Calculated properties

gaseous Si(nPr)F2, name: difluoro(propyl)silicon / binary-encounter-Bethe (BEB) theory on Hartree-Fock orbitals with an ωB97M-V threshold (remark: this method missed its lab check) / maximum total ionisation cross section by electron impact 12.0 Å²
perovskite SrTiO3 with 2 Ba for Sr and 2 Hf for Ti in 8 formula units, one quasi-random cell, stress-free, space group Cc, pseudocubic axes a ≤ b ≤ c / PBEsol on r²SCAN+rVV10 geometries (remark: this method missed its lab check) / aa component of the electronic dielectric tensor 5.59 / high-frequency dielectric constant along b 5.59 / ε_∞ (E ∥ c) 5.34